DFT results

NbCoSr2O6 [Fm-3m], Sr_Nb^{×} center, 40-atom cell by GGA-PBEsol (remark: doubtful: the moment doesn't fit the electron count, so bands are partly filled on this k-mesh) → total magnetization of the cell 3.528 Bohr magnetons, highest spin moment of any atom 0.778 Bohr magnetons
Sn2V2S5Se3 [Pm], Cl_Se center (site 2 of 3), 1 in 6 by r2SCAN+D3(BJ) → total magnetization of the cell 4.951 Bohr magnetons, highest spin moment of any atom 1.505 Bohr magnetons
Mg3RuPd2Sn3 [P-62m], (10-10) surface, 19.7 Å film by r²SCAN (remark: doubtful) → density of electronic states g(E) within roughly 0.2 eV on either side of the Fermi level 0.454 states/eV per atom
AlIn2As3 [P-3m1], (10-10) surface plane, 16.9 Å film by HSE → density of electronic states g(E) within roughly 0.2 eV on either side of the Fermi level 0.293 states/eV per atom
alpha-FeSi2, Cu_Fe center, 1 in 8 by optB86b-vdW → density of electronic states g(E) within roughly 0.4 eV on either side of the Fermi level 0.396 states/eV per atom, spin polarization near the Fermi level 17.76 %, total magnetization of the cell 1.623 Bohr magnetons, highest spin moment of any atom 0.323 Bohr magnetons
MgBaAsH [P3m1], (11-20) surface plane, 9.0 Å film by LDA → conduction band minimum below the vacuum level 2.71 eV
GaCdSbSe [R3m], (11-20) surface plane, 10.8 Å film by r²SCAN → calculated minimum direct energy gap 1.408 eV
GeSb2SeTe3 [Pm], nanosheet, 2 layers by rev-vdW-DF2 (remark: doubtful) → electron work function 5.51 eV
ScRhCu4 [F-43m], neutral Sc-on-Rh antisite, 24-atom cell, from the pure elements by r2SCAN+rVV10 (remark: doubtful: it includes the strain energy of another functional's geometry) → E_f 0.22 eV
AgPd [P-6m2], (11-20) surface plane, 8.4 Å film by r²SCAN → surface energy per unit area 1.45 J/m²
tetragonal SrHfO3 [I4/mcm], Ti substituting for Hf, 1 in 6 by HSE (remark: doubtful: it includes the strain energy of another functional's geometry) → substitution energy E_sub 1.31 eV
Cu5Rh3 [R-3m], Rh_Cu^{×} center (site 2 of 3), 32-atom cell, Cu-rich by SevenNet-l3i5 (machine-learned potential) → E_f -0.04 eV
ZnIrMg4 [I4/m], Ag_Ir center, 1 in 10 by HSE (remark: doubtful) → substitution energy E_sub 1.28 eV
ScYCSe [P63mc], (11-20) surface plane, 3.6 Å film by HSE (remark: doubtful: this k-mesh is coarse for a metal) → conduction band minimum below the vacuum level 2.17 eV
In2GaAlN4 [Amm2], neutral In vacancy, 32-atom cell by HSE → calculated largest eigenvalue gap in the neighborhood of the Fermi level 0.409 eV, calculated gap between the highest occupied and lowest unoccupied levels 0.383 eV, total magnetization of the cell 3 Bohr magnetons, highest spin moment of any atom 0.676 Bohr magnetons
MnLaGe [P4/nmm], Mn_La^{×} center, 24-atom cell by PBEsol+DMFT → largest long-lived d-shell local moment in the paramagnetic state 3.521 Bohr magnetons, maximum instantaneous local moment of a d shell 3.688 Bohr magnetons
Sb3Te4 [Cmmm] by r²SCAN → density of electronic states g(E) within roughly 0.4 eV on either side of the Fermi level 0.362 states/eV per atom
AlZn2PdY4, (10-10) surface slab, about 7 Å thick ({211} on the underlying cubic axes) by GGA-PBEsol → density of electronic states g(E) within roughly 0.2 eV on either side of the Fermi level 0.915 states/eV per atom
AlAgY [P-6m2], (11-20) surface plane, 9.1 Å film by r²SCAN (remark: doubtful: the cells may differ in a second way, such as a distortion that only some of them made, so their differences needn't come from the stated change) → density of electronic states g(E) within roughly 0.2 eV on either side of the Fermi level 0.780 states/eV per atom
ZrNbSnS6 [P3m1] by r2SCAN+D3(BJ) → density of electronic states g(E) within roughly 0.4 eV on either side of the Fermi level 0.258 states/eV per atom
Mg2AgInS4 [Fmm2] by GGA-PBEsol → median energy of optical transitions 5.943 eV
TiHfSSe3 [P3m1] by r2SCAN+D3(BJ)+SOC → density of electronic states g(E) within roughly 0.4 eV on either side of the Fermi level 0.255 states/eV per atom
MoNbS2Se2 [Pm] by GFN1-xTB (tight binding) (remark: doubtful: it relaxed to a cell whose proportions differ from the given one's by over 8%) → density of electronic states g(E) within roughly 0.4 eV on either side of the Fermi level 0.530 states/eV per atom
Ni2Co3Fe [C2/m], (110) surface plane, 9.6 Å film by HSE (remark: doubtful: the run may have ended in a false, metastable or unconverged electronic or spin state) → density of electronic states g(E) within roughly 0.2 eV on either side of the Fermi level 0.229 states/eV per atom, spin polarization near the Fermi level 16.21 %, highest spin moment of any atom 3.342 Bohr magnetons
NiNbZrP [P21/m], (010) surface plane, 7.1 Å film by r²SCAN → electron work function 3.77 eV
Nb2Ta3TiC3 [P3m1], Ta_Nb^{×} center (site 1 of 2), 36-atom cell by r2SCAN+D3(BJ)-ATM → density of electronic states g(E) within roughly 0.4 eV on either side of the Fermi level 0.446 states/eV per atom
GaZn2CaSi [I-4m2], (100) surface plane, 6.0 Å film by HSEsol (remark: doubtful) → density of electronic states g(E) within roughly 0.2 eV on either side of the Fermi level 0.305 states/eV per atom
Sc2S3 [Fddd], Ru substituting for Sc (site 2 of 2), 1 in 16 by r²SCAN → substitution energy E_sub 5.67 eV
ordered AlP0.5Sb0.5 [R3m], (11-20) surface plane, 4.1 Å film by r²SCAN → conduction band minimum below the vacuum level 3.65 eV
zinc-blende InAs [F-43m], H_i^{×} center, 32-atom cell by r²SCAN → maximum host-atom displacement 0.541 Å
ordered Hf0.5Ti1.5Cu [P4mm], (110) surface plane, 4.2 Å film by HISS (remark: doubtful: it includes the strain energy of another functional's geometry) → surface energy per unit area 2.14 J/m²
Nb3Ta8 [C2/m], (001) surface plane, 10.9 Å film by HISS → calculated band gap E_g 0.00 eV